First-principles data

Within HSE06@PBE, cubic potassium hexabromostannate(IV) [Fm-3m, cubic] is found to have a calculated band gap of 2.22 eV.
Within r2SCAN, ordered PbS0.2Se0.8 [Immm, orthorhombic] (+3.6% strain along the [001] axis, no transverse cell relaxation) is found to have a calculated band gap of 0.61 eV.